Task: estimate the HSE06 on r2SCAN geometries result for an O atom (bonded to 2 In and 1 Zn; 3.52 Å from the defect) at an O vacancy holding two H (charge +2; as one H on metal and a hydroxyl; the missing O was bonded to 2 Ga and 1 Zn; nearest metals Ga at 1.9 Å, Ga at 1.9 Å, Zn at 2.6 Å, In at 3.6 Å and Ga at 3.8 Å) in amorphous InGaZnO4 of low density (5.24 g/cm³) (remark: such values missed their lab check; a learned potential made the glass).
Answer: quadrupole coupling C_Q of ¹⁷O 4.23 MHz